Simulation summary

## TlFeBr3(0 0 1) (Pnma), 22.6 Å thick layer
r²SCAN results
conduction band minimum below the vacuum level: 3.88 eV

## RbAuTe(11-20) (P6_3/mmc), 4.7 Å thick layer
HSE06 results
conduction band minimum below the vacuum level: 1.90 eV